Simulation summary

compound  space group  system  theory  remark  result
(001) silicon with a nitrided SiO₂ dielectric  -  model's 7 Si atoms bonded to two O and two Si in the Si in a stack  PBEsol on HSE06 geometries  atoms' shifts narrowly missed their lab check; one small model of the interface; the frozen core made Si's shifts 12% too large in test molecules  mean initial-state Si 2p binding energy shift relative to the average in the Si interior 0.91 eV; min ΔEB(Si 2p, initial state) relative to the Si interior mean 0.78 eV; maximum initial-state Si 2p core-level shift relative to the mean line inside the Si 1.05 eV
rutile SnO₂  P4₂/mnm, tetragonal  barium dopant on a tin site  G₀W₀@r2SCAN + r2SCAN relaxation energies  the host's gap may be too narrow; the carriers probably lie mostly on the host's atoms; a doubtful quasiparticle; not converged with the cell's size; not checked against measurements  acceptor level (0/-) above Ev 1.01 eV
amorphous In2O3  -  O atom (bonded to 3 In; 3.09 Å from the defect) at an O vacancy (charge 0; the missing O was bonded to 4 In; nearest metals In at 1.6 Å, In at 1.8 Å, In at 2.2 Å, In at 2.5 Å and In at 3.6 Å)  HSE06 on r2SCAN geometries  such values missed their lab check; a learned potential made the glass  C_Q(¹⁷O) -2.49 MHz
the Rh adatom on Al/Rh-terminated CsCl-type RhAl(211)  -  ideal cut  RPBE + transition-state theory with r2SCAN vibrations  the same calculation in r2SCAN missed its lab check on pure metals' adatoms; a lower path may exist; this ideal face wouldn't be stable in equilibrium  log10 of the defect diffusion coefficient in cm²/s at 300 °C perpendicular to [01-1] -18.8; log10 of the surface mass-transport diffusivity δD (cm³/s) at 100 °C across [01-1], stoichiometric crystal -49.1; log10 of the surface mass-transport diffusivity δD (cm³/s) at 300 °C across [01-1], stoichiometric crystal -34.6; log10 of the surface mass-transport diffusivity δD (cm³/s) at 400 °C across [01-1], stoichiometric crystal -30.6
Si(100)-(2×1), with one H on each dimer atom  -  etch step (*Si)2(*SiH)Si(OH) + H2O(g) + NH3(g) → (*Si)(*SiH)Si(OH)2 + *SiH + NH3(g) (H2O breaking the Si-Si back bond, with NH3 as the proton's relay), 1.18 nm² cell  HSE06-D3(BJ)//r2SCAN+rVV10 with a ωB97M-V cluster correction  not checked against measurements  combined adsorption energy E_ads of both molecules in the pre-reaction complex (negative if favourable) -0.95 eV; ΣE(isolated products) − ΣE(isolated reactants) -0.41 eV; energy change on forming the adsorbed products from the separated reactants -0.93 eV; desorption energy of the gas-phase product 0.51 eV
Zn atom at the Σ3 twist boundary on the (110) plane of bcc Mo  -  solute at its minimum-energy site, area per solute 0.84 nm²  DFT-r2SCAN  -  minimum Zn-Mo distance from the solute 2.69 angstrom; atoms-in-molecules (AIM) charge of the Zn solute atom -0.20 e; Voronoi polyhedral volume of the Zn solute atom 15.8 Å³
hexagonal GeO₂  -  zinc dopant on a germanium site  DD-RSH-CAM  this charge state isn't settled  Zn–O nearest-neighbour bond length for charge -1 1.86 angstrom; Δr(Zn) from the lattice site, q = -1 0.35 angstrom; Zn–O nearest-neighbour bond length for charge -2 1.91 angstrom; Δr(Zn) from the lattice site, q = -2 0.14 angstrom
pristine am-HfO₂ surface  -  surface O atom (bonded to 3 Hf; 2.7 Å below the surface's top heavy atom; one of 11 alike)  r2SCAN ΔSCF on r2SCAN+rVV10 geometries  its lab check passed, but had no case like this; one small patch, and a learned potential made the glass  O 1s CEBE (vs. vacuum, calibrated to one measured line) 535.61 eV; O 1s binding energy shift relative to the substrate peak 0.01 eV; initial-state O 1s chemical shift referenced to the substrate signal -0.05 eV; core-hole screening contribution to the O 1s BE shift relative to the substrate signal 0.06 eV
C  Fd-3m  Cd on C's site, charge +1, 3 unpaired electrons, no free-carrier scattering, 1e20 defects/cm³, 300 K, relaxation-time approximation  HSE06 (partly with r2SCAN force constants) + T-matrix and Boltzmann transport  the same calculation in r2SCAN missed its lab check on dopants that give free carriers; leaves out scattering by the defect's spin or reorientation; from a small supercell, whose images affect the defect strongly  phonon frequency at 50% cumulative lattice thermal conductivity 12 THz; phonon mean free path ℓ at which the normalised accumulated κ is 50% 190 nm
gas-phase dissociative ionization e⁻ + WOCl4(NHMe2) → WOCl4 + HNMe2⁺ + 2 e⁻  -  -  PBE0-D3(BJ)//ωB97X-D3(BJ)  not checked against measurements  thermochemical threshold Eth(0 K) 9.06 eV
(2,4-dimethylpentadienyl)(ethylcyclopentadienyl)ruthenium adsorbed on β-Si3N4(0001) with 6.0 NH2 and 6.0 NH per nm²  -  coverage 0.67 per nm², intact  ωB97M-V//r2SCAN+rVV10  not checked against measurements  E_ads (negative for stable adsorption) -0.80 eV
clean anatase TiO₂(101) surface  -  ordered monolayer of the phosphonic acid C2H7O3P (R-PO(OH)2 → RPO3H* + H*, R = ethyl, H* on a surface anion)  optB88-vdW on rev-vdW-DF2 geometries  not checked against measurements; a small difference, which magnifies errors; at one density or more, protons moved, so the layer isn't quite the equation's product  energy change per molecule added on taking the packing density from 3.45 to 5.17 per nm² (negative if energy is released) -1.6 eV